* RbCsH2 (No. 123): DFT (PBE) (remark: doubtful: it includes the strain energy of another functional's geometry) CsH–RbH mixing energy (Fm-3m endmembers as reference) 10.61 meV per atom